Simulation summary

Crystal & Space group & System & Method & Remark & Result \\
\hline
RbLaTl2Br6 & R3 & Ba substituting for Rb, 1 in 4 & DFT (r2SCAN) & - & a-axis lattice constant 8.373 angstrom; cell length c 20.61 angstrom; ⟨d_NN⟩ (dopant site, 6-fold coordination) 3.237 angstrom; volume change per atom -0.800 % \\
monoclinic HfSe3 (hafnium selenide) & P21/m & Ni on the Se site (site 1 of 3), 1/24 substitution & r²SCAN+rVV10 & - & a-axis lattice constant 5.375 angstrom; unit-cell edge length b 3.733 angstrom; cell length c 9.460 angstrom; avg. dopant–NN distance 2.345 angstrom; volume change per atom -0.364 % \\
orthorhombic BeSiN2 & - & Ge on the Si site, 1/8 substitution & DFT (r2SCAN) & - & a-axis lattice constant 4.992 angstrom; unit-cell edge length b 5.762 angstrom; cell length c 4.694 angstrom; ⟨d_NN⟩ (dopant site, 4-fold coordination) 1.837 angstrom; volume change per atom 1.251 % \\
cubic BeTe (beryllium telluride) & F-43m & Co on the Be site, 1/16 substitution & DFT (r2SCAN) & - & a-axis lattice constant 5.679 angstrom; ⟨d_NN⟩ (dopant site, 4-fold coordination) 2.560 angstrom; volume change per atom 1.144 % \\
trigonal Sr-Pt-In-Sn compound Sr3PtIn3Sn2 & P31m & - & DFT (r2SCAN) & - & a-axis lattice constant 7.816 angstrom; cell length c 4.725 angstrom \\
CaCl2 & P42/mnm & Y substituting for Ca, 1 in 8 & DFT (r2SCAN) & - & a-axis lattice constant 6.407 angstrom; cell length c 4.160 angstrom; ⟨d_NN⟩ (dopant site, 6-fold coordination) 2.751 angstrom; volume change per atom -0.040 % \\
orthorhombic Ca-In-Hg compound Ca20InHg11 & Cmm2 & - & DFT (r2SCAN) & - & a-axis lattice constant 11.54 angstrom; unit-cell edge length b 15.05 angstrom; cell length c 11.40 angstrom \\
orthorhombic Yb-Ag compound Yb5Ag3 & Fmmm & - & DFT-PBEsol & - & a-axis lattice constant 10.85 angstrom; unit-cell edge length b 10.87 angstrom; cell length c 14.18 angstrom \\
La2NiZn3 & Pmm2 & - & DFT (r2SCAN) & - & a-axis lattice constant 3.842 angstrom; unit-cell edge length b 4.462 angstrom; cell length c 7.652 angstrom \\
orthorhombic ZrIBr2 & Amm2 & Cl on the I site, 1/8 substitution & r²SCAN+D3(BJ) & - & a-axis lattice constant 6.343 angstrom; unit-cell edge length b 12.42 angstrom; cell length c 6.892 angstrom; ⟨d_NN⟩ (dopant site, 2-fold coordination) 2.537 angstrom; volume change per atom -1.492 % \\
triclinic Cu3Ag3P2S8 & P1 & Hg on the Cu site (site 2 of 3), 1/6 substitution & DFT (r2SCAN) & - & a-axis lattice constant 6.363 angstrom; unit-cell edge length b 6.406 angstrom; cell length c 7.776 angstrom; volume change per atom 3.147 % \\
orthorhombic Ca-Ir-Ga-Sn compound CaIrGaSn & Cmc21 & Bi on the Sn site, 1/8 substitution & DFT (r2SCAN) & - & a-axis lattice constant 4.279 angstrom; unit-cell edge length b 10.65 angstrom; cell length c 7.287 angstrom; ⟨d_NN⟩ (dopant site, 12-fold coordination) 3.137 angstrom; volume change per atom 0.602 % \\
cubic Sc-Ni-In compound ScNi2In & Fm-3m & - & DFT (r2SCAN) & - & a-axis lattice constant 6.221 angstrom \\
monoclinic Ti-Ni-Zn-Al compound TiNi2ZnAl4 & C2/m & - & DFT-PBEsol & - & a-axis lattice constant 5.523 angstrom; unit-cell edge length b 5.524 angstrom; cell length c 7.572 angstrom \\
monoclinic Cs6Na2Pb7Sb (cesium sodium lead antimonide) & Cm & middle pair & DFT (r2SCAN) & - & a-axis lattice constant 15.26 angstrom; unit-cell edge length b 21.70 angstrom; cell length c 9.564 angstrom; shortest Sb–Sb distance 4.247 angstrom \\
delafossite CuLaO2 & - & Gd on the La site, 1/13 substitution & DFT-PBEsol & - & a-axis lattice constant 3.806 angstrom; cell length c 16.77 angstrom; ⟨d_NN⟩ (dopant site, 6-fold coordination) 2.330 angstrom; volume change per atom -0.887 % \\
KLi2LuSb2 & P-3m1 & - & hybrid DFT (HSE06) & - & a-axis lattice constant 4.630 angstrom; cell length c 8.678 angstrom; density ρ 4.860 g/cm3; nearest-neighbor distance averaged over all atoms 2.927 angstrom; minimum distance between any two atoms 2.674 angstrom \\
BaLaMnNbO6 & P1 & - & hybrid DFT (HSE06) & not the ground state & a-axis lattice constant 5.755 angstrom; unit-cell edge length b 5.755 angstrom; cell length c 5.748 angstrom \\
WPt9In2 & P4/mmm & Zn substituting for Pt (site 1 of 4), 5.56% Zn & DFT (r2SCAN) & - & a-axis lattice constant 4.003 angstrom; cell length c 11.89 angstrom; ⟨d_NN⟩ (dopant site, 12-fold coordination) 2.741 angstrom; volume change per atom -0.155 % \\
rhombohedral Pt3Se4Te2 & R3 & Br on the Te site (site 2 of 2), 1/8 substitution & r²SCAN+D3(BJ) & - & a-axis lattice constant 6.638 angstrom; cell length c 15.66 angstrom; ⟨d_NN⟩ (dopant site, 3-fold coordination) 2.646 angstrom; volume change per atom 0.381 % \\
rhombohedral V-Al compound V7Al & R-3m & Si on the Al site, 1/4 substitution & DFT (r2SCAN) & - & a-axis lattice constant 8.481 angstrom; cell length c 10.33 angstrom; ⟨d_NN⟩ (dopant site, 14-fold coordination) 2.769 angstrom; volume change per atom -0.757 % \\
pyrochlore Sn2Lu2O7 & - & Dy on the Lu site, 1/8 substitution & DFT-PBEsol & - & a-axis lattice constant 10.30 angstrom; ⟨d_NN⟩ (dopant site, 8-fold coordination) 2.416 angstrom; volume change per atom 0.371 % \\
Rh2O3(II)-type Al2O3 & - & P on the Al site, 1/16 substitution & hybrid DFT (HSE06) & - & a-axis lattice constant 7.038 angstrom; unit-cell edge length b 4.792 angstrom; cell length c 5.006 angstrom; ⟨d_NN⟩ (dopant site, 6-fold coordination) 2.108 angstrom; volume change per atom 1.999 % \\
InAlSb2 & Cm & Si substituting for In, 1 in 9 & DFT (r2SCAN) & - & a-axis lattice constant 6.423 angstrom; unit-cell edge length b 5.602 angstrom; cell length c 6.434 angstrom; ⟨d_NN⟩ (dopant site, 10-fold coordination) 3.187 angstrom; volume change per atom -1.110 % \\